PBEsol predicts that TlSbO2 in Pbcm has a magnetic moment per atom of 0.00 μ_B/atom. r2SCAN+rVV10 predicts that LiAuGa2Te4 in P-4m2, #115 has a magnetic moment per atom of 0.00 μ_B/atom.